Calculated properties

We ran DD-PBE0 on HSE06 geometries on the Li-vacancy pair (Li_Ga–Va_N) in α-GaN (charge 0, spin 1/2, about Cs symmetry, nucleus: Ga with 3 N at 1.90 to 1.91 Å, with the most spin, mean of 2 alike) (remark: this charge is never the stable one) and found that its ⁶⁹Ga quadrupole coupling constant is 73.3 MHz and its Voronoi spin population of the atom is 0.198 electrons.